Calculated properties

- loss of one H atom from adsorbed Mo(CH2CHCHCH2)3 to the Mo(110) surface, leaving Mo(CH2CHCHCH2)2(CH2CHCHCH)* and H*, at a NH precoverage of 9.1 per nm², 1.75 nm² cell: r2SCAN+rVV10//rev-vdW-DF2 (remark: the same calculation in rev-vdW-DF2 missed its lab check on clean surfaces' barriers; the layer has a lower arrangement that the search missed; the barrier may be too low, as DFT didn't follow the whole path; any barrier to entering the layer is left out) transition-state energy referenced to the vapour-phase reactant -0.81 eV
- splitting of an acac ligand from adsorbed Rh(acac)3, giving adsorbed Rh(acac)2 and co-adsorbed acac, on the rhodium (111) surface precovered with 3.2 C2H5 per square nanometre, 1.57 nm² cell, acac: acetylacetonate: rev-vdW-DF2 (remark: this method missed its lab check on clean surfaces' barriers; any barrier to entering the layer is left out; DFT didn't follow the whole path) transition-state energy referenced to the vapour-phase reactant -0.15 eV
- RuO4* → RuO3* + O* on Ru(10-15) already carrying 14.8 × 10¹⁴ H adatoms/cm², 1.35 nm² cell: rev-vdW-DF2 (remark: this method missed its lab check on clean surfaces' barriers; the layer has a lower arrangement that the search missed; further bonds break past the saddle) transition-state energy referenced to the vapour-phase reactant -4.22 eV, coverage-induced shift of the transition-state energy from its clean-surface value, both relative to the gas phase 2.24 eV
- the reaction Ir(MeCp)(chd)* → Ir(chd)* + (MeCp)* on Ir(111) precovered with 7.4 O per nm², 1.61 nm² cell, chd: 1,3-cyclohexadiene: r2SCAN+rVV10//rev-vdW-DF2 (remark: the same calculation in rev-vdW-DF2 missed its lab check on clean surfaces' barriers; the path may rise further; any barrier to entering the layer is left out; only an estimate, as no saddle converged) transition-state energy referenced to the vapour-phase reactant -0.39 eV